{"formula": "Ca4AlSn3", "sg": "I4/mcm", "xc": "r²SCAN", "intraband plasma frequency [eV]": 2.43, "Fermi velocity vF (rms) [×10⁵ m/s]": 7.47, "ρ0λ product [×10⁻¹⁶ Ω m²]": 71.6, "smallest intraband plasma frequency [eV]": 1.24, "maximum plasma frequency [eV]": 3.82, "best-axis ρλ [×10⁻¹⁶ Ω m²]": 36.6}
{"formula": "La12Fe6Sb", "sg": "Im-3", "xc": "r²SCAN", "principal EFG component Vzz at the Sb site [×10²¹ V/m²]": 1.79, "asymmetry parameter η of the Sb EFG tensor": 0.73, "Sb quadrupolar coupling constant CQ (absolute value) [MHz]": 23.6, "highest zero-field quadrupole resonance frequency of the Sb nuclei [MHz]": 6.52}
{"formula": "Bi3VO7", "sg": "P-1", "xc": "r²SCAN", "elastic stiffness constant C11 [GPa]": 56.8, "elastic stiffness constant C12 [GPa]": 13.2, "elastic stiffness constant C13 [GPa]": 27.9, "elastic stiffness constant C22 [GPa]": 64.6, "elastic stiffness constant C23 [GPa]": 27.7, "elastic stiffness constant C33 [GPa]": 107}
{"formula": "Sr2InRhO5", "sg": "Cmc21", "xc": "r²SCAN", "average Bader charge of Sr [e]": 1.59, "average Bader charge of In [e]": 1.82, "average Bader charge of Rh [e]": 1.22, "average Bader charge of O [e]": -1.24}
{"formula": "YHf2P3", "sg": "Immm", "xc": "r²SCAN", "atomic volume [Å3/atom]": 19.2}
{"formula": "Li2Cu2ZrSe4", "sg": "C2/m", "xc": "r2SCAN with spin–orbit coupling", "magnitude of the valence-band spin splitting [meV]": 0.00, "coefficient α of the SOC-induced valence-band spin splitting [eV Å]": 0.00, "SOC-induced conduction-band spin splitting [meV]": 0.00, "conduction-band spin-splitting coefficient α [eV Å]": 0.00}
{"formula": "TlPdPaS3", "sg": "Cmcm", "xc": "r2SCAN+rVV10", "VB1–VB2 splitting [eV]": 0.06}
{"formula": "Ti2Cr2C3", "sg": "C2/m", "xc": "r²SCAN", "ρλ along the worst axis [×10⁻¹⁶ Ω m²]": 27.4}